Calculated properties

DFT (r2SCAN) predicts that the (100) face of CuThPO (space group P4/nmm) (3.9 Å film) has an E_surf of 1.34 J/m2.